Cd2SeTe [P3m1], (11-20) surface, 9.1 Å film
functional: r2SCAN
remark: doubtful: it includes the strain energy of another functional's geometry
surface energy: 0.24 J/m²

PtPdSi2 [Pmc21]
functional: PBEsol
energy of formation: -0.68 eV per atom